Relaxed structures from a DFT study of these cases:
- an O vacancy with added NH near the interface of amorphous SiO2 on amorphous InGaZnO4 (model 2)
- an O vacancy near the interface of amorphous SiO2 on amorphous InGaZnO4 (model 2)

They can include metastable forms and reference structures, such as a clean host or a free molecule. Learned potentials proposed many of the starting structures, and made any amorphous part.

A periodic cell (Ga20HIn20NO149Si35Zn20, charge +5, net moment 1 μB), relaxed in r2SCAN:
246
Lattice="11 0 0 0 11 0 0 0 26.7144" pbc="T T T"
O 1.235 6.995 0.039
In 10.978 9.149 0.073
Zn 8.915 1.101 0.203
O 6.91 1.378 0.217
O 3.561 9.127 0.179
Zn 10.609 3.411 0.471
O 7.162 3.89 0.589
O 6.685 6.853 0.72
Zn 5.741 0.042 0.835
O 6.758 9.434 0.905
O 9.666 10.532 1.086
Ga 2.494 10.574 1.089
Zn 2.726 7.66 1.224
Zn 2.285 2.635 1.578
Zn 0.063 6.231 1.565
O 9.875 7.965 1.603
O 3.935 6.287 1.702
O 4.147 0.131 1.804
O 9.443 2.426 1.756
O 0.886 4.189 1.805
O 1.433 9.178 1.785
O 9.152 5.64 1.909
O 1.507 0.925 2.092
In 8.353 9.342 2.37
Zn 10.454 0.803 2.463
In 7.84 3.457 2.622
In 5.724 6.7 2.562
O 1.338 6.776 2.982
O 3.235 3.338 3.067
In 2.843 5.353 3.227
Ga 4.466 10.286 3.439
O 6.51 2.128 3.503
O 7.396 7.74 3.452
O 6.834 5.157 3.606
Ga 1.47 8.534 3.612
O 8.812 10.963 3.614
In 0.176 3.644 3.666
Ga 8.62 6.184 3.678
O 3.423 8.789 3.75
O 6.255 10.226 3.809
Zn 4.659 2.428 3.942
Zn 1.809 0.75 4.085
O 9.256 4.185 4.222
O 0.142 1.718 4.32
O 4.445 6.301 4.412
O 3.714 0.655 4.466
Ga 7.226 0.732 4.502
O 0.775 10.008 4.551
O 9.775 7.02 4.772
O 1.485 4.676 5.099
Zn 10 0.193 5.173
Zn 6.791 8.689 5.151
Ga 5.775 5.179 5.263
Ga 3.645 7.745 5.45
O 4.567 3.701 5.6
O 1.707 7.812 5.558
O 8.524 1.417 5.786
Ga 2.746 3.724 6.136
In 0.156 6.365 6.092
O 4.963 8.997 6.087
O 6.068 0.948 6.215
In 9.112 3.335 6.186
O 6.554 6.694 6.209
O 8.128 9.626 6.211
In 4.203 0.06 6.445
O 7.089 4.167 6.374
Ga 0.967 9.481 6.401
O 2.489 1.885 6.548
O 10.926 10.998 6.904
Zn 5.988 2.726 7.009
O 3.848 6.676 7.019
O 9.488 5.221 7.155
O 2.554 9.983 7.213
Zn 7.751 0.347 7.327
Ga 7.693 5.74 7.329
Ga 0.859 1.455 7.439
O 10.718 2.889 7.532
O 10.75 8.391 7.484
Zn 5.447 7.674 7.566
Ga 8.919 8.787 7.603
O 2.654 4.188 7.913
O 0.881 6.136 8.136
Ga 2.762 6.033 8.315
O 8.111 7.312 8.392
Zn 3.279 2.342 8.509
O 4.478 0.437 8.637
O 7.571 1.91 8.612
Zn 10.944 4.498 8.584
O 5.076 3.038 8.775
O 8.231 10.02 8.891
O 1.728 1.378 9.136
O 7.043 5.148 9.119
In 3.418 9.683 9.059
Ga 0.504 7.848 9.205
O 5.168 8.362 9.345
O 2.409 7.759 9.396
Ga 5.398 4.611 9.658
O 3.944 5.76 9.841
In 5.913 1.369 9.915
Ga 8.661 2.675 9.918
Ga 8.614 6.138 9.856
O 9.467 4.391 10.127
O 0.369 9.598 10.1
Zn 9.704 10.609 10.053
O 10.069 1.534 10.214
O 10.219 7.077 10.273
In 6.951 8.906 10.376
Ga 0.784 2.144 10.489
O 1.169 3.99 10.681
Ga 3.846 7.477 10.856
O 7.762 7.038 11.235
O 3.317 9.464 11.164
O 7.48 2.272 11.314
O 6.008 10.711 11.275
N 4.707 3.964 11.447
Ga 2.76 4.684 11.47
O 4.635 2.491 11.563
O 8.642 9.721 11.579
In 1.467 10.24 11.709
Zn 10.592 4.771 11.802
O 1.268 1.282 12.036
O 2.842 6.451 12.135
O 5.323 7.931 12.072
In 9.667 7.975 12.242
H 5.078 2.257 12.45
In 7.56 0.344 12.584
O 5.337 4.5 12.59
In 4.602 9.77 12.848
Zn 7.156 3.396 12.931
O 10.688 6.303 12.887
In 6.767 6.564 12.998
O 2.462 3.986 13.175
O 0.63 8.91 13.236
O 10.369 3.595 13.505
O 8.151 4.923 13.49
Zn 1.365 6.872 13.452
O 6.148 1.922 13.586
O 9.162 0.763 13.692
In 1.086 2.428 13.742
O 2.696 10.34 13.658
O 8.252 7.777 13.892
O 5.945 10.537 14.194
In 3.753 5.12 14.291
Si 1.369 9.822 14.441
Si 9.276 4.266 14.543
O 5.462 6.339 14.584
O 0.385 0.074 14.755
Si 5.789 1.018 14.908
Si 9.748 0.107 15.028
O 2.397 6.56 15.1
O 8.326 3.149 15.258
O 4.3 1.412 15.38
Si 8.334 8.269 15.45
O 9.115 9.672 15.369
O 1.883 2.599 15.521
O 9.95 5.09 15.758
O 4.2 8.322 15.77
O 1.621 8.963 15.755
Si 5.477 7.329 15.916
O 6.788 8.236 15.97
O 6.87 1.191 16.085
O 4.087 3.968 16.13
Si 2.688 7.808 16.143
Si 3.308 2.426 16.169
O 9.532 1.061 16.299
Si 8.238 2.011 16.428
O 9.138 7.366 16.485
Si 9.51 5.929 17.112
O 5.221 6.247 17.081
Si 4.784 4.737 17.477
O 3.113 1.982 17.67
O 2.601 7.517 17.694
O 8.249 5.232 17.849
O 8.274 2.606 17.909
O 6.049 3.857 17.862
O 10.653 6.16 18.213
O 0.73 0.774 18.417
Si 7.545 3.921 18.5
O 3.679 4.779 18.616
Si 1.986 1.77 18.813
O 1.364 3.186 19.269
Si 2.635 7.905 19.281
O 9.857 9.763 19.284
O 3.055 9.438 19.531
Si 10.85 0.037 19.589
Si 10.908 6.554 19.784
O 1.185 7.53 19.852
O 2.89 1.08 19.964
O 3.711 6.983 20.031
O 7.505 3.872 20.102
Si 3.83 5.387 20.133
O 9.915 1.121 20.377
O 9.719 7.419 20.474
O 5.302 5.112 20.645
O 0.149 5.154 20.574
Si 9.297 8.976 20.639
O 0.971 10.494 20.636
Si 2.568 10.61 20.553
Si 1.267 3.983 20.675
O 2.69 4.687 21.02
O 7.706 9.006 21.012
Si 6.577 4.432 21.319
Si 9.371 0.577 21.813
O 0.986 2.868 21.811
O 7.751 0.503 21.939
O 9.821 9.971 21.875
O 3.185 10.534 22.018
O 7.391 5.561 22.108
O 6.018 3.265 22.293
Si 7.229 9.974 22.25
O 5.638 9.831 22.351
O 9.996 1.526 22.963
Si 4.414 10.619 23.026
Si 0.424 2.258 23.173
O 4.933 1.103 23.393
O 9.581 4.94 23.384
Si 8.249 5.884 23.42
O 8.896 7.378 23.405
Si 5.369 2.629 23.605
O 7.811 9.678 23.763
O 1.346 1.191 24.008
O 3.991 3.354 24.17
O 0.439 3.453 24.275
O 0.891 6.007 24.348
Si 8.872 8.641 24.404
O 3.89 9.94 24.402
Si 10.735 4.876 24.475
O 6.465 2.794 24.814
O 7.411 5.612 24.757
O 3.116 7.387 24.949
O 10.287 9.202 24.895
Si 3.992 8.686 25.387
Si 2.015 6.319 25.459
O 5.566 8.294 25.46
Si 1.147 1.232 25.61
Si 3.444 3.479 25.673
O 8.197 8.098 25.841
O 2.744 4.914 25.926
O 10.148 4.913 26.033
O 10.701 1.724 26.181
O 2.317 2.337 26.225
O 1.483 10.78 26.252
Si 6.296 2.829 26.413
Si 6.737 8.205 26.533
In 8.201 5.625 26.61
O 4.689 3.099 26.701

A periodic cell (Ga20HIn20NO149Si35Zn20, charge +6), relaxed in r2SCAN:
246
Lattice="11 0 0 0 11 0 0 0 26.7144" pbc="T T T"
In 8.187 5.687 0.049
O 6.886 1.361 0.099
In 10.867 9.116 0.102
O 1.236 6.999 0.155
Zn 10.594 3.506 0.624
O 7.193 3.846 0.609
Zn 5.676 0.055 0.749
O 6.527 6.859 0.685
O 6.624 9.42 0.934
O 9.487 10.614 0.902
Zn 2.806 7.851 1.07
Ga 2.433 10.685 1.072
O 9.836 8.002 1.537
Zn 2.264 2.686 1.663
O 3.805 6.432 1.73
Zn 10.914 6.39 1.735
O 4.093 0.227 1.765
O 1.506 9.225 1.787
O 0.925 4.324 1.976
O 9.687 2.603 2.132
O 9.001 5.474 2.108
Zn 10.346 0.747 2.241
O 1.381 0.998 2.163
In 8.368 9.322 2.282
In 5.646 6.731 2.575
In 7.874 3.564 2.68
O 3.367 3.442 2.98
In 2.67 5.391 3.135
O 1.066 6.865 3.357
O 7.359 7.77 3.435
Ga 4.476 10.405 3.401
O 6.559 2.177 3.498
O 8.885 10.992 3.547
Ga 1.551 8.684 3.592
In 0.006 3.514 3.694
O 6.736 5.192 3.67
O 3.48 8.877 3.73
Ga 8.49 6.191 3.828
O 6.251 10.31 3.811
Zn 4.71 2.509 3.914
Zn 1.796 0.823 4.12
O 3.718 0.747 4.449
O 4.361 6.342 4.375
Ga 7.286 0.767 4.464
O 9.236 4.25 4.492
O 0.77 10.079 4.56
O 0.358 1.87 4.841
O 1.529 4.688 5.042
Zn 10.038 0.327 5.132
Zn 6.756 8.746 5.101
O 9.434 6.899 5.229
Ga 5.678 5.258 5.283
Ga 3.703 7.805 5.418
O 4.541 3.749 5.633
In 0.375 6.47 5.591
O 1.823 7.986 5.635
O 8.508 1.472 5.787
Ga 2.734 3.766 6.14
O 6.519 6.779 6.149
O 4.944 9.062 6.136
O 8.075 9.729 6.1
O 6.046 1.036 6.258
In 4.198 0.136 6.431
In 8.977 3.394 6.397
O 7.01 4.258 6.445
Ga 0.939 9.583 6.427
O 2.578 1.946 6.62
O 10.869 0.064 6.939
Zn 5.874 2.805 7.008
O 3.94 6.622 6.965
O 2.514 10.146 7.219
Zn 7.703 0.421 7.309
Ga 0.846 1.539 7.294
Ga 7.542 5.856 7.386
O 10.692 8.517 7.45
Ga 8.873 8.831 7.436
O 10.668 2.93 7.565
Zn 5.453 7.723 7.571
O 0.847 6.267 7.787
O 2.5 4.254 7.935
O 9.153 5.109 7.969
Ga 2.7 6.138 8.161
Zn 0.151 4.587 8.265
O 7.944 7.52 8.391
Zn 3.252 2.311 8.54
O 4.482 0.428 8.69
O 7.53 1.954 8.762
O 5.005 3.026 8.813
O 8.237 10.122 8.77
In 3.393 9.686 9.001
O 1.657 1.446 9.101
O 6.738 5.413 9.127
Ga 0.429 7.816 9.055
O 2.365 7.755 9.258
O 5.092 8.301 9.388
Ga 5.232 4.629 9.617
Ga 8.643 5.885 9.747
Zn 9.779 10.589 9.838
O 3.727 5.689 9.892
In 5.906 1.286 9.979
O 0.365 9.51 10.046
Ga 8.635 2.556 10.106
O 10.271 6.867 10.146
In 7.085 8.77 10.112
O 10.086 1.468 10.277
Ga 0.766 2.145 10.5
O 9.029 4.256 10.683
O 0.971 4.001 10.821
Ga 3.805 7.547 10.824
Ga 2.409 5.072 11.143
O 3.299 9.488 11.118
O 7.816 6.955 11.151
O 6.098 10.505 11.224
O 8.777 9.578 11.408
O 7.594 1.904 11.571
O 4.961 2.527 11.647
N 4.961 3.843 11.566
In 1.425 10.171 11.647
O 1.291 1.216 12.033
Zn 10.354 4.654 12.029
O 2.466 6.701 11.953
In 9.668 7.802 12.062
O 5.176 7.783 12.164
O 3.67 4.259 12.296
O 5.943 4.42 12.352
In 7.741 0.01 12.524
In 4.667 9.744 12.752
In 6.782 6.46 12.888
Zn 7.46 3.227 12.966
O 10.68 6.259 12.958
H 5.381 2.26 13.259
O 0.684 8.943 13.255
Zn 1.31 6.941 13.524
O 10.535 3.447 13.748
O 8.335 4.786 13.69
O 2.805 10.359 13.693
O 9.247 0.536 13.777
O 8.244 7.732 13.778
In 0.935 1.975 13.899
O 5.997 10.752 14.03
O 5.957 2.335 14.066
In 3.808 4.957 14.306
Si 1.505 9.766 14.438
O 2.645 2.959 14.557
O 5.526 6.168 14.552
Si 9.39 4.106 14.761
O 0.504 0.036 14.878
Si 5.797 1.005 15.069
O 2.44 6.39 15.066
Si 9.802 10.889 15.129
O 8.454 2.952 15.421
Si 8.37 8.081 15.367
O 9.317 9.397 15.413
O 4.327 1.197 15.727
O 1.699 8.816 15.698
O 4.249 8.145 15.751
O 6.808 8.193 15.841
Si 5.558 7.193 15.864
Si 3.372 2.485 15.953
O 10.126 4.86 15.983
Si 2.744 7.649 16.129
O 6.93 1.034 16.188
O 4.266 3.894 16.174
O 9.542 0.805 16.407
O 9.005 7.05 16.39
Si 8.303 1.82 16.58
O 2.245 2.212 17.021
O 5.412 6.147 17.084
Si 9.563 5.789 17.225
Si 4.948 4.66 17.526
O 2.613 7.394 17.68
O 6.161 3.732 17.95
O 8.394 5.03 18.033
O 8.333 2.399 18.064
O 0.448 0.832 18.305
O 10.666 6.266 18.276
Si 1.72 1.826 18.521
O 3.767 4.707 18.585
Si 7.636 3.742 18.651
O 2.91 1.042 19.291
O 1.28 3.187 19.25
Si 2.679 7.866 19.258
O 9.845 9.759 19.335
O 3.12 9.403 19.429
Si 10.784 0.073 19.587
Si 10.953 6.595 19.858
O 1.238 7.565 19.884
O 3.747 6.928 19.996
Si 3.883 5.333 20.106
O 7.537 3.719 20.247
Si 2.656 10.734 20.245
O 9.893 1.155 20.414
O 1.067 10.637 20.486
O 5.367 5.076 20.596
O 0.202 5.176 20.608
O 9.787 7.445 20.589
Si 1.279 3.965 20.676
Si 9.333 8.994 20.718
O 2.739 4.613 20.968
O 7.746 9.016 21.067
Si 6.545 4.34 21.39
O 3.362 10.951 21.664
O 1.004 2.859 21.821
Si 9.369 0.615 21.854
O 9.886 10.028 21.906
O 7.752 0.526 21.952
O 7.309 5.443 22.25
O 5.847 3.182 22.277
O 5.624 9.865 22.266
Si 7.214 10.003 22.261
Si 4.376 10.668 22.874
O 9.967 1.595 22.993
Si 0.409 2.308 23.2
O 8.754 7.389 23.428
O 9.541 4.972 23.478
Si 8.18 5.869 23.529
O 4.928 1.033 23.553
Si 5.286 2.597 23.651
O 7.778 9.735 23.78
O 3.67 9.787 24.041
O 1.283 1.226 24.068
O 3.894 3.298 24.207
O 0.437 3.508 24.291
Si 8.792 8.649 24.431
O 0.837 6.048 24.452
Si 10.696 4.905 24.565
O 6.422 2.879 24.795
O 7.398 5.629 24.901
O 10.224 9.186 24.895
O 3.086 7.364 25.023
Si 3.91 8.748 25.235
O 5.499 8.422 25.384
Si 1.975 6.318 25.559
Si 1.039 1.309 25.662
Si 3.397 3.47 25.724
O 8.094 8.156 25.866
O 2.713 4.906 25.986
O 10.115 4.926 26.126
O 10.587 1.853 26.213
O 2.245 2.357 26.305
O 1.304 10.857 26.329
Si 6.284 2.859 26.401
Zn 8.813 1.014 26.529
Si 6.615 8.229 26.515
O 4.674 3.094 26.712
O 3.507 9.347 26.702

A periodic cell (Ga20HIn20NO149Si35Zn20, charge +5, net moment 1 μB), relaxed in r2SCAN:
246
Lattice="11 0 0 0 11 0 0 0 26.7144" pbc="T T T"
O 3.521 9.317 -0.002
O 6.927 1.363 0.091
In 8.221 5.693 0.057
O 1.263 6.99 0.142
In 10.895 9.114 0.11
Zn 10.625 3.501 0.627
O 7.23 3.845 0.599
O 6.56 6.863 0.691
Zn 5.724 0.073 0.775
O 6.656 9.426 0.933
O 9.52 10.608 0.914
Zn 2.818 7.83 1.09
Ga 2.46 10.667 1.074
O 9.841 7.989 1.519
Zn 2.289 2.671 1.662
O 3.841 6.414 1.716
Zn 10.932 6.388 1.737
O 4.123 0.208 1.758
O 1.517 9.214 1.784
O 0.955 4.287 1.968
O 9.712 2.585 2.124
O 9.036 5.462 2.097
O 1.41 0.984 2.161
Zn 10.375 0.734 2.265
In 8.389 9.316 2.295
In 5.671 6.726 2.581
In 7.902 3.546 2.678
O 3.412 3.439 2.951
In 2.697 5.381 3.127
O 1.098 6.84 3.314
O 7.391 7.756 3.438
Ga 4.501 10.376 3.397
O 6.582 2.152 3.471
O 8.895 10.991 3.547
Ga 1.562 8.648 3.596
In 0.036 3.501 3.7
O 6.766 5.18 3.657
O 3.496 8.854 3.718
Ga 8.525 6.173 3.823
O 6.279 10.292 3.799
Zn 4.735 2.492 3.903
Zn 1.817 0.789 4.121
O 3.744 0.726 4.424
O 4.386 6.333 4.371
Ga 7.286 0.763 4.488
O 9.25 4.231 4.467
O 0.778 10.058 4.538
O 0.373 1.839 4.84
O 1.557 4.676 5.008
Zn 10.017 0.287 5.141
Zn 6.777 8.732 5.113
O 9.48 6.874 5.212
Ga 5.708 5.244 5.272
Ga 3.714 7.792 5.426
O 4.585 3.733 5.593
O 1.823 7.955 5.603
In 0.393 6.42 5.675
O 8.52 1.481 5.801
Ga 2.779 3.766 6.101
O 6.536 6.77 6.142
O 4.968 9.049 6.123
O 8.11 9.725 6.09
O 6.066 1.027 6.23
In 4.211 0.135 6.419
In 9.006 3.416 6.394
O 7.032 4.244 6.439
Ga 0.941 9.57 6.41
O 2.608 1.938 6.542
O 10.879 0.059 6.912
Zn 5.897 2.792 7.027
O 3.937 6.62 6.966
Ga 0.84 1.58 7.152
O 2.535 10.111 7.16
Zn 7.712 0.434 7.329
Ga 7.533 5.844 7.395
O 10.708 8.495 7.436
Ga 8.888 8.838 7.45
O 10.741 3.022 7.46
Zn 5.455 7.7 7.579
O 0.846 6.213 7.82
O 2.596 4.242 7.877
O 9.14 5.111 8.004
Ga 2.708 6.099 8.175
O 7.954 7.526 8.399
Zn 3.216 2.339 8.501
Zn 0.097 4.58 8.507
O 4.468 0.411 8.65
O 7.462 1.932 8.795
O 4.987 3.008 8.79
O 8.239 10.123 8.764
O 1.61 1.448 8.975
In 3.37 9.682 8.973
O 6.667 5.48 9.089
Ga 0.446 7.829 9.063
O 2.376 7.758 9.2
O 5.093 8.298 9.383
Ga 5.218 4.608 9.623
Ga 8.605 5.957 9.745
Zn 9.772 10.6 9.853
In 5.815 1.279 10.002
O 3.675 5.623 9.959
O 0.389 9.556 10.017
In 7.071 8.782 10.131
O 9.994 1.508 10.239
Ga 8.519 2.58 10.16
O 10.252 6.917 10.153
Ga 0.688 2.179 10.331
O 0.806 4.094 10.455
O 8.903 4.299 10.677
Ga 3.797 7.549 10.8
O 3.311 9.526 11.073
Ga 2.221 5.126 11.178
O 7.8 6.977 11.177
O 6.069 10.508 11.244
N 5.18 3.785 11.434
O 8.757 9.605 11.4
O 7.452 1.974 11.621
O 4.755 2.562 11.62
In 1.448 10.236 11.636
O 2.389 6.834 11.835
O 1.315 1.325 11.867
Zn 10.217 4.704 11.997
In 9.716 7.87 12.103
O 5.165 7.772 12.16
In 7.696 0.024 12.531
O 5.505 4.443 12.592
O 2.391 4.282 12.776
In 4.628 9.708 12.772
O 10.675 6.255 12.938
In 6.783 6.481 12.924
Zn 7.319 3.221 13.104
O 0.612 8.933 13.146
H 5.223 2.184 13.426
In 1.308 2.553 13.5
Zn 1.361 6.813 13.509
O 8.273 4.805 13.643
O 2.746 10.306 13.616
O 10.487 3.485 13.675
O 9.138 0.619 13.775
O 8.259 7.768 13.792
O 5.897 2.233 14.138
O 5.977 10.668 14.084
In 3.826 4.819 14.221
Si 1.414 9.74 14.363
O 3.005 2.65 14.57
O 5.523 6.138 14.566
Si 9.373 4.144 14.707
O 0.468 10.987 14.792
O 2.486 6.324 15.059
Si 9.832 10.98 15.07
Si 5.855 0.888 15.165
O 8.402 3.022 15.384
Si 8.365 8.161 15.377
O 9.216 9.53 15.423
O 1.665 8.736 15.581
O 4.245 8.146 15.717
O 10.094 4.92 15.924
Si 5.542 7.179 15.854
O 6.8 8.171 15.853
O 4.49 1.069 16.013
Si 3.523 2.368 16.068
Si 2.738 7.621 16.066
O 7.076 0.975 16.177
O 4.322 3.852 16.207
O 9.672 0.943 16.348
O 9.072 7.159 16.396
Si 8.384 1.871 16.547
O 2.323 2.229 17.077
O 5.392 6.161 17.1
Si 9.567 5.849 17.185
Si 4.957 4.663 17.528
O 2.606 7.426 17.635
O 8.389 2.472 18.028
O 6.18 3.756 17.979
O 8.382 5.104 17.989
O 0.485 0.84 18.325
O 10.685 6.248 18.258
Si 1.752 1.838 18.546
Si 7.668 3.798 18.627
O 3.783 4.695 18.603
Si 2.686 7.875 19.211
O 2.926 1.058 19.347
O 1.294 3.199 19.267
O 9.86 9.77 19.334
O 3.125 9.412 19.411
Si 10.808 0.078 19.59
Si 10.97 6.597 19.833
O 1.251 7.57 19.855
O 3.757 6.942 19.958
Si 3.897 5.35 20.104
O 7.581 3.779 20.229
Si 2.667 10.725 20.256
O 9.914 1.156 20.42
O 1.078 10.625 20.503
O 5.378 5.107 20.619
O 0.216 5.19 20.609
O 9.802 7.448 20.567
Si 1.298 3.984 20.683
Si 9.352 8.995 20.708
O 2.752 4.642 20.981
O 7.765 9.015 21.064
Si 6.576 4.367 21.377
O 3.373 10.912 21.681
O 1.023 2.876 21.83
Si 9.391 0.611 21.857
O 9.901 10.022 21.907
O 7.773 0.523 21.957
O 5.897 3.191 22.263
O 7.334 5.463 22.255
O 5.649 9.855 22.275
Si 7.239 9.999 22.262
Si 4.402 10.662 22.881
O 9.993 1.588 22.998
Si 0.433 2.306 23.202
O 8.797 7.389 23.434
O 4.959 1.041 23.526
O 9.567 4.966 23.477
Si 8.211 5.872 23.534
Si 5.327 2.603 23.633
O 7.805 9.73 23.78
O 1.313 1.224 24.062
O 3.707 9.8 24.067
O 3.936 3.302 24.195
O 0.459 3.501 24.298
O 0.865 6.04 24.443
Si 8.823 8.652 24.435
Si 10.722 4.9 24.566
O 6.462 2.874 24.781
O 7.432 5.633 24.906
O 10.252 9.194 24.901
O 3.113 7.358 25.002
Si 3.936 8.739 25.245
O 5.524 8.413 25.39
Si 2.006 6.314 25.549
Si 1.077 1.304 25.659
Si 3.435 3.467 25.713
O 8.12 8.158 25.864
O 2.747 4.902 25.971
O 10.143 4.922 26.124
O 10.627 1.848 26.212
O 2.287 2.35 26.293
O 1.343 10.853 26.322
Si 6.325 2.859 26.389
Si 6.644 8.232 26.52
Zn 8.858 1.02 26.552
O 4.715 3.092 26.696

A periodic cell (Ga20HIn20NO149Si35Zn20, charge +6), relaxed in r2SCAN:
246
Lattice="11 0 0 0 11 0 0 0 26.7144" pbc="T T T"
O 3.532 9.303 0.009
O 6.933 1.348 0.06
In 8.23 5.684 0.069
O 1.273 6.984 0.144
In 10.908 9.088 0.092
Zn 10.628 3.478 0.626
O 7.243 3.829 0.605
Zn 5.723 0.067 0.748
O 6.57 6.856 0.694
O 6.639 9.412 0.941
O 9.515 10.581 0.883
Zn 2.831 7.815 1.088
Ga 2.468 10.652 1.067
O 9.857 7.96 1.504
Zn 2.3 2.655 1.642
O 3.845 6.396 1.725
Zn 10.946 6.356 1.725
O 4.13 0.201 1.754
O 1.525 9.2 1.787
O 0.964 4.273 1.976
O 9.738 2.567 2.143
O 9.046 5.444 2.112
Zn 10.375 0.71 2.212
O 1.408 0.972 2.162
In 8.396 9.283 2.26
In 5.681 6.704 2.577
In 7.922 3.528 2.673
O 3.405 3.406 2.96
In 2.7 5.354 3.124
O 1.091 6.816 3.335
O 7.405 7.735 3.436
Ga 4.507 10.351 3.38
O 6.593 2.132 3.456
O 8.908 10.951 3.523
Ga 1.567 8.627 3.59
In 0.061 3.457 3.706
O 6.779 5.157 3.654
O 3.501 8.832 3.726
Ga 8.533 6.154 3.829
O 6.28 10.265 3.806
Zn 4.743 2.457 3.877
Zn 1.824 0.761 4.106
O 3.75 0.696 4.42
Ga 7.309 0.734 4.441
O 4.392 6.303 4.374
O 9.28 4.2 4.475
O 0.785 10.031 4.544
O 0.407 1.817 4.897
O 1.581 4.643 5.024
Zn 10.039 0.237 5.114
Zn 6.787 8.711 5.099
Ga 5.722 5.213 5.256
O 9.46 6.822 5.261
Ga 3.72 7.763 5.422
O 4.611 3.697 5.589
In 0.401 6.386 5.641
O 1.829 7.925 5.616
O 8.537 1.439 5.759
Ga 2.81 3.738 6.107
O 6.547 6.739 6.129
O 4.981 9.011 6.13
O 8.131 9.679 6.094
O 6.077 0.981 6.238
In 4.221 0.082 6.399
In 9.021 3.363 6.384
O 7.053 4.208 6.429
Ga 0.946 9.536 6.415
O 2.635 1.913 6.553
O 10.877 0.021 6.915
Zn 5.907 2.753 6.98
O 3.946 6.597 6.976
Ga 0.843 1.555 7.102
O 2.541 10.071 7.168
Zn 7.747 0.373 7.272
Ga 7.573 5.817 7.351
O 10.736 2.975 7.494
O 10.716 8.461 7.453
Ga 8.898 8.792 7.455
Zn 5.478 7.659 7.569
O 0.856 6.16 7.806
O 2.702 4.211 7.899
O 9.149 5.078 8.005
Ga 2.707 6.067 8.165
O 7.958 7.485 8.401
Zn 3.238 2.258 8.494
Zn 0.073 4.556 8.507
O 4.474 0.336 8.634
O 7.54 1.897 8.73
O 5.027 2.907 8.827
O 8.222 10.081 8.779
O 1.612 1.406 8.962
In 3.381 9.602 8.962
O 6.674 5.439 9.051
Ga 0.449 7.772 9.06
O 2.376 7.683 9.23
O 5.093 8.227 9.39
Ga 5.208 4.574 9.504
Ga 8.599 5.903 9.731
Zn 9.778 10.566 9.829
In 5.923 1.143 9.87
O 3.719 5.555 10.027
O 0.368 9.492 10.041
Ga 8.542 2.538 10.137
O 10.254 6.857 10.146
In 7.066 8.709 10.131
O 10.008 1.459 10.287
Ga 0.699 2.155 10.307
O 0.815 4.074 10.462
O 8.928 4.248 10.654
Ga 3.841 7.507 10.831
O 3.318 9.482 11.077
Ga 2.212 5.114 11.202
O 7.797 6.916 11.175
O 6.046 10.456 11.211
O 8.757 9.562 11.424
N 5.212 3.774 11.493
O 7.421 1.914 11.567
In 1.459 10.225 11.607
O 4.737 2.656 11.685
O 1.344 1.318 11.851
O 2.438 6.806 11.879
Zn 10.249 4.673 11.958
In 9.712 7.814 12.074
O 5.217 7.782 12.177
O 5.364 4.517 12.5
In 7.655 10.948 12.496
O 2.402 4.247 12.787
In 4.602 9.698 12.797
O 10.687 6.217 12.917
In 6.808 6.421 12.95
O 0.619 8.908 13.151
Zn 7.755 2.823 13.294
H 5.301 2.324 13.481
In 1.298 2.512 13.505
Zn 1.328 6.905 13.495
O 8.259 4.735 13.587
O 2.706 10.355 13.601
O 10.506 3.514 13.716
O 8.942 0.866 13.777
O 8.299 7.67 13.799
O 5.962 10.734 14.065
O 5.99 2.313 14.171
In 3.662 4.885 14.336
Si 1.363 9.801 14.343
O 5.424 6.135 14.528
O 0.352 0.063 14.615
O 2.966 2.683 14.615
Si 9.401 4.258 14.709
Si 9.732 0.103 14.988
O 2.368 6.426 15.104
Si 5.874 0.947 15.169
O 9.071 9.649 15.212
Si 8.325 8.212 15.339
O 8.467 3.109 15.429
O 1.623 8.889 15.629
O 4.187 8.194 15.664
O 6.741 8.185 15.744
Si 5.471 7.206 15.802
O 10.061 5.129 15.881
O 4.505 1.118 16.005
Si 3.511 2.391 16.103
Si 2.674 7.734 16.092
O 7.093 1.049 16.187
O 4.284 3.891 16.236
O 9.668 0.982 16.328
O 9.055 7.361 16.475
Si 8.402 1.94 16.582
O 2.317 2.225 17.107
O 5.339 6.217 17.069
Si 9.546 5.998 17.196
Si 4.941 4.719 17.542
O 2.592 7.532 17.657
O 8.412 2.558 18.048
O 6.191 3.832 17.956
O 8.371 5.199 17.961
O 10.681 6.335 18.265
O 0.465 0.872 18.351
Si 1.733 1.867 18.582
Si 7.673 3.891 18.624
O 3.779 4.74 18.623
O 1.278 3.243 19.272
Si 2.679 7.934 19.251
O 9.849 9.8 19.349
O 2.907 1.104 19.395
O 3.12 9.465 19.466
Si 10.789 0.109 19.619
Si 10.961 6.646 19.854
O 1.247 7.61 19.892
O 3.754 6.985 19.965
Si 3.881 5.393 20.129
O 7.578 3.866 20.221
Si 2.648 10.774 20.308
O 9.884 1.187 20.437
O 1.057 10.669 20.538
O 5.357 5.143 20.65
O 0.19 5.226 20.606
O 9.785 7.482 20.585
Si 1.275 4.023 20.694
Si 9.331 9.028 20.723
O 2.725 4.69 20.992
O 7.744 9.044 21.069
Si 6.568 4.407 21.391
O 3.348 10.966 21.732
O 0.998 2.91 21.835
Si 9.364 0.639 21.876
O 9.878 10.052 21.922
O 7.747 0.549 21.977
O 5.91 3.204 22.255
O 7.324 5.494 22.278
O 5.626 9.872 22.278
Si 7.215 10.021 22.272
Si 4.397 10.688 22.908
O 9.976 1.611 23.015
Si 0.423 2.321 23.207
O 8.8 7.408 23.442
O 9.56 4.978 23.497
O 4.983 1.055 23.552
Si 5.345 2.62 23.632
Si 8.211 5.895 23.55
O 7.784 9.745 23.788
O 1.31 1.23 24.052
O 3.708 9.821 24.095
O 3.949 3.316 24.189
O 0.455 3.504 24.315
O 0.864 6.043 24.448
Si 8.815 8.675 24.437
Si 10.72 4.905 24.579
O 6.48 2.904 24.777
O 7.434 5.66 24.925
O 10.242 9.232 24.895
O 3.112 7.36 24.997
Si 3.939 8.736 25.247
O 5.525 8.4 25.387
Si 2.013 6.309 25.545
Si 1.084 1.294 25.65
Si 3.445 3.465 25.707
O 8.124 8.182 25.872
O 2.754 4.899 25.973
O 10.154 4.921 26.144
O 10.632 1.827 26.215
O 2.295 2.345 26.286
O 1.356 10.843 26.315
Si 6.336 2.855 26.381
Zn 8.857 0.971 26.484
Si 6.644 8.223 26.517
O 4.724 3.083 26.691
